DFT results

ordered SnS1.5Se0.5 (Pm); PBE+D3(BJ); length of lattice vector a 6.422 Å; cell parameter along the b axis 3.711 Å; c 11.79 Å; mass density 4.877 g/cm3; mean nearest-neighbour (NN) spacing 2.608 Å; angle β between the conventional lattice vectors a and c 90.35 degrees
2H-tin disulfide, Ga atom occupying a Sn lattice site, 1 in 9; PBE+D3(BJ); length of lattice vector a 3.664 Å; c 5.571 Å; average nearest-neighbor distance at the 6-coordinate dopant site 2.504 Å; atomic volume change ΔΩ/Ω0 -3.736 %
N-phase sodium niobate, Hf atom occupying a Nb lattice site, 1 in 6; DFT (PBE); length of lattice vector a 5.570 Å; c 13.95 Å; average nearest-neighbor distance at the 3-coordinate dopant site 2.033 Å; atomic volume change ΔΩ/Ω0 1.613 %
Pt2Co5Fe3 (P4/mmm), Ir atom occupying a Co lattice site (8-fold site), 1 in 20; DFT (PBE); length of lattice vector a 2.809 Å; c 15.75 Å; average nearest-neighbor distance at the 8-coordinate dopant site 2.527 Å; atomic volume change ΔΩ/Ω0 1.057 %